Mg$_3$Sc$_2$Si$_3$O$_{12}$ (Ia-3d)
functional: GW (G₀W₀@r²SCAN)
computed E$_g$: 7.73 eV